Calculated properties

Task: estimate the PET-MAD-S 1.6+D3(BJ) (machine-learned potential) result for Cd replacing Y in YAlO3 (Imma) (1/8 substitution).
Answer: ΔE_sub 7.33 eV

Task: estimate the r2SCAN result for Pb replacing In in InNa3O2 (Pmmm) (1/4 substitution).
Answer: ΔE_sub -0.08 eV

Task: estimate the r2SCAN result for Ba replacing Y (site 2 of 2) in ordered YSc1.5Ga0.5N3 (P3m1) (1/8 substitution) (remark: doubtful: it includes the strain energy of another functional's geometry).
Answer: ΔE_sub 6.62 eV

Task: estimate the PET-OMat-S (machine-learned potential) result for Zn replacing Si in Mo5B2Si (Fmmm) (1/4 substitution).
Answer: ΔE_sub 1.57 eV

Task: estimate the optB88-vdW result for Mo substituting for Nb in TaNbO5 (Pm) (1 in 4) (remark: doubtful: it includes the strain energy of another functional's geometry).
Answer: ΔE_sub 3.04 eV

Q: What does PBEsol give for Ag substituting for Cd in CdMgS2 (P3m1) (1 in 9)?
A: The ΔE_sub is 2.10 eV.

Q: What does LDA give for S substituting for P in In4SbP3 (P-43m) (1 in 12) (remark: doubtful: it includes the strain energy of another functional's geometry)?
A: The ΔE_sub is -0.40 eV.

Q: What does rev-vdW-DF2 give for In replacing Nb (site 2 of 2) in ordered NbW0.5Mo0.5S4 (Pmm2) (1/4 substitution)?
A: The ΔE_sub is 4.42 eV.